transition-state theory on optB88-vdW//r2SCAN+rVV10 gives the reaction Si-H* + HfCl4 → Si-Cl* + HfHCl3 at a full inhibitor layer of butylphosphonic acid (bound by BuPO3H2 + H* → PC4H10O3* + H2; 5.1 per nm²), less one molecule per cell, on Si(100)-2×1:H, with a single H on every dimer atom (surface cell area 1.18 nm², p = 10 Pa) (remark: not checked against measurements; with estimated vibrations) a base-10 logarithm of the unimolecular rate constant from the adsorbed state in s⁻¹ at 250 °C of -5.9.
B2GP-PLYP-D3(BJ)//ωB97X-D3(BJ) predicts that the gas-phase dissociative ionization e⁻ + SnMe3(dmae) → SnMe3⁺ + dmae + 2 e⁻ (dmae: 2-dimethylaminoethoxo) (remark: not checked against measurements) has an Eth (thermochemical, 0 K) of 10.02 eV.